At the DFT (r2SCAN) level, the InBiTe (010) surface (space group No. 62) (8.9 Å film) shows a CBM depth below vacuum of 4.27 eV.